First-principles data

Compound, System, Theory, Remark, BE(O 1s) relative to E_vac of the surface prior to adsorption (single-line experimental calibration) [eV], ΔBE(O 1s) vs. the substrate peak [eV]
OH-terminated amorphous SiO2 (4.1 OH nm⁻²), "O atom (in C2H4O; bonded to C, and to Si of the surface; accepting an H bond from O) of reacted MeCHO (inserted into a surface Si-O bond), coverage 0.69 × 10¹⁴ cm⁻²", PBEsol ΔSCF on r2SCAN+rVV10 geometries, "its lab check passed, but had no case like this; one small patch, and a learned potential made the glass; the surface is metastable, as it has a lower form; other products may be lower", 538.43, 0.27
hydroxylated m-HfO2(-111) with terminal and bridging OH coverages of 2.3 and 2.3 nm⁻², "surface O atom (bonded to 3 Hf, and to Mo of the adsorbate; 1.5 Å below the adsorbate-free surface's top heavy atom) beside the adsorbed product of the step O-H* + MoO2Cl2 → O-MoO2Cl* + HCl, coverage 0.76 × 10¹⁴ cm⁻²", HSE06 ΔSCF on r2SCAN+rVV10 geometries, "its lab check passed, but had no case like this; the product may have lower forms", 535.24, 0.04